{"compound": "As1 S6 Se5 Ta6", "space_group": "Cm", "system": "dopants on nearby sites", "method": "PET-OMAD-S (machine-learned potential)", "remark": "doubtful: it includes the strain energy of another functional's geometry", "energy of the pair relative to the two isolated defects [eV]": -0.252}